crystal	space group	theory	formation energy [eV per atom]
Na6At5Cl	C2/m, No. 12	r²SCAN+rVV10	-1.38
Y6In3Al	P21/m, No. 11	DFT-r2SCAN	-0.46
niobium ditelluride	P-6m2, No. 187	r²SCAN+rVV10	-0.54
SrCa2Ag6	P6/mmm, No. 191	DFT-r2SCAN	-0.25
NbNi4Rh	F-43m	DFT-r2SCAN	-0.26
Y3Rh2B2N3	I4/mmm, No. 139	DFT-r2SCAN	-1.41
Ca2BiO4	Fd-3m, No. 227	DFT-r2SCAN	-2.29
Hf3Zr2Ge4	P21/c	DFT-r2SCAN	-0.85